Computed values

1. fluorinated β-Ga2O3(010) slab with terminal F at 2.9 per nm² and bridging F at 8.7 per nm², Cl atom (in Cl3Hf; bonded to Hf, and to Ga of the surface) of reacted HfCl4 (split into Cl3Hf (on F and Ga) and Cl (on Ga)), adsorbed at an areal density of 0.73/nm²: r²SCAN+rVV10 (remark: the surface is metastable, as it has a lower form; other products may be lower) chlorine–hafnium bond length 2.47 Å, length of the Cl-Ga bond to the substrate 2.45 Å, vertical distance above the highest heavy atom of the adsorbate-free surface 1.4 Å